Calculated properties

Within DFT (r2SCAN), Li4Mg24Zn8Hf3O40 [P1] is found to have a D_calc of 5.02 g cm⁻³, an E_hull (compound itself excluded from the hull) of 49 meV per atom and a cohesive energy Ec of 5.12 eV atom⁻¹.
NaZn4Se4I [P213] was studied in a learned potential, on a structure that the potential relaxed and DFT didn't, where its MLIP-relaxed volume (no DFT relaxation) equals 23.75 Å^3/atom, its MLIP formation energy (MLIP-relaxed structure, no DFT relaxation) equals -0.905 eV atom⁻¹ and its MLP-predicted formation energy with respect to competing phases for a structure relaxed by the MLP only, without DFT equals 121 meV per atom.
monoclinic In2Mo5O10 [#12] was studied in DFT (r2SCAN) (remark: the magnetic order is undecided), where its highest magnetic moment on any atom equals 0.24 μB, its saturation magnetization equals 0.00 T and its absolute spin polarisation at the Fermi level equals 0.00 %.
Within DFT (r2SCAN), cubic Th3Pd3Sb4 [#220] (elements: metals) is found to have a ΔE for the lowest-energy site swap of two unlike atoms of 5.98 eV.